We ran r2SCAN on orthorhombic Ir$_2$ZrGe (Cmcm, orthorhombic) and found that its electric field gradient V$_{zz}$ at Ir is 17.6 ×10²¹ V/m², its asymmetry parameter of the electric field gradient at Ir is 0.69, its modulus of the iridium nuclear quadrupole coupling e²Qq/h is 347 MHz and its highest ν$_{NQR}$(Ir) is 186 MHz.
When hexagonal CaRh$_6$P$_4$ (P-6m2, hexagonal) is calculated with r2SCAN, the modulus of rigidity is 53.5 GPa, the E is 148 GPa and the universal elastic anisotropy index is 2.4.
We ran HSE06 on an Al-site vacancy in rhombohedral lanthanum aluminate (remark: shallow levels aren't counted) and found that its lowest stable net charge is -3 e.
When holes in orthorhombic K$_3$NO$_4$ (potassium orthonitrate) (Pnma, orthorhombic) is calculated with HSE06 with spin–orbit coupling (remark: The holes are so heavy that they may hop rather than move in bands, which the calculation assumes), the largest ratio of power factor to scattering time at 900 K is 6.1 ×10¹⁰ W/(m K² s).